Simulation summary

compound, symmetry, theory, volume per atom [Å^3/atom]
Ca3MgSn2, Ibam, r²SCAN, 30.5